Computed values

HfGaSi in Imma
functional: PET-OMat-S (machine-learned potential)
shear modulus (Hill average): 20.98 GPa
Young's modulus (Hill average): 59.26 GPa
Poisson's ratio (Hill average): 0.412
longitudinal speed of sound in a polycrystal: 3.861 km/s
transverse speed of sound in a polycrystal: 1.494 km/s
elastic Debye temperature: 199.1 K

Nb2Se5 in C2/c
functional: MACE-MPA-0 (machine-learned potential)
shear modulus (Hill average): 17.53 GPa
Young's modulus (Hill average): 39.87 GPa
Poisson's ratio (Hill average): 0.138
longitudinal speed of sound in a polycrystal: 2.791 km/s
transverse speed of sound in a polycrystal: 1.810 km/s
elastic Debye temperature: 200.2 K

Ta2Mo2CN3 in Pmm2
functional: MACE-MPA-0 (machine-learned potential)
shear modulus (Hill average): 151.3 GPa
Young's modulus (Hill average): 401.2 GPa
Poisson's ratio (Hill average): 0.326
longitudinal speed of sound in a polycrystal: 7.016 km/s
transverse speed of sound in a polycrystal: 3.567 km/s
elastic Debye temperature: 541.6 K

K4Ca2Cd2BiSb3 in Fmm2
functional: HISS
shear modulus (Hill average): 13.37 GPa
Young's modulus (Hill average): 33.38 GPa
highest zone-centre vibration of the computed cell: 211.8 cm⁻¹
energy of mixing from K2CaCdSb2 and K2CaCdBi2 in the P-4m2 structure: 0.885 meV/atom
Poisson's ratio (Hill average): 0.249
longitudinal speed of sound in a polycrystal: 3.143 km/s

Ba3SrCa4Sb4 in Amm2
functional: DFT (PBEsol)
shear modulus (Hill average): 21.99 GPa
Young's modulus (Hill average): 53.90 GPa
highest zone-centre vibration of the computed cell: 221.0 cm⁻¹
energy of mixing from SrCaSb and BaCaSb in the I4/mmm structure: 3.785 meV/atom
Poisson's ratio (Hill average): 0.226
longitudinal speed of sound in a polycrystal: 3.723 km/s

CdZn4Te5 in R3m
functional: PET-OMAD-S (machine-learned potential)
shear modulus (Hill average): 20.75 GPa
Young's modulus (Hill average): 54.14 GPa
elastic constant C11: 74.34 GPa
elastic constant C12: 34.78 GPa
elastic constant C13: 27.01 GPa
elastic constant C33: 89.49 GPa

Ba2LaTaSe6 in R-3
functional: MACE-MPA-0+D3(BJ) (machine-learned potential)
shear modulus (Hill average): 9.87 GPa
Young's modulus (Hill average): 27.95 GPa
elastic constant C11: 88.56 GPa
elastic constant C12: 56.19 GPa
elastic constant C13: 40.81 GPa
elastic constant C33: 61.88 GPa

NaLiO2 in P6_3/mmc
functional: SevenNet-0 (machine-learned potential)
shear modulus (Hill average): 24.06 GPa
Young's modulus (Hill average): 61.39 GPa
elastic constant C11: 90.27 GPa
elastic constant C12: 32.48 GPa
elastic constant C13: 26.13 GPa
elastic constant C33: 66.79 GPa

BaCN2 in R-3m
functional: DFT (PBEsol)
shear modulus (Hill average): 8.96 GPa
Young's modulus (Hill average): 25.43 GPa
elastic constant C11: 73.15 GPa
elastic constant C12: 36.07 GPa
elastic constant C13: 41.32 GPa

Sr2AgAs in Fm-3m
functional: MACE-MPA-0 (machine-learned potential)
shear modulus (Hill average): 16.85 GPa
Young's modulus (Hill average): 42.68 GPa
elastic constant C11: 61.75 GPa
elastic constant C12: 14.77 GPa
elastic constant C44: 13.46 GPa
Poisson's ratio (Hill average): 0.266

Cs4AuHCl2 in P2/m
functional: DFT (PBEsol)
shear modulus (Hill average): 5.88 GPa
Young's modulus (Hill average): 15.14 GPa
Poisson's ratio (Hill average): 0.287
longitudinal speed of sound in a polycrystal: 2.183 km/s
transverse speed of sound in a polycrystal: 1.194 km/s

AgCuGa2Se4 in I-42m
functional: DFT (PBEsol)
shear modulus (Hill average): 23.15 GPa
Young's modulus (Hill average): 62.12 GPa
elastic constant C11: 83.48 GPa
elastic constant C12: 54.88 GPa
elastic constant C13: 56.25 GPa
elastic constant C33: 87.01 GPa